InKP2S6 (Imm2, orthorhombic); r²SCANh (remark: doubtful: it includes the strain energy of another functional's geometry); energy of mixing from InPS3 and KPS3 in the Immm structure: -3.479 meV/atom